1. amorphous InGaZnO4 with a low mass density of 5.24 g cm⁻³, O atom (bonded to 2 In, 1 Ga and 1 Zn; 3.12 Å from the defect) at interstitial H (charge +1; as a hydroxyl; nearest metals Zn at 2.6 Å, Zn at 2.6 Å, In at 2.8 Å, In at 2.9 Å and Ga at 3.2 Å): DFT-r2SCAN (remark: not checked against measurements; a learned potential made the glass; without the cell's charged background, about 0.2 eV higher per unit of positive charge; with the core hole its sign may differ) O 1s binding energy shift in the initial-state approximation, relative to the O mean in the pristine film -0.37 eV, O 1s BE shift (initial state only, same atom, defective minus pristine) -0.04 eV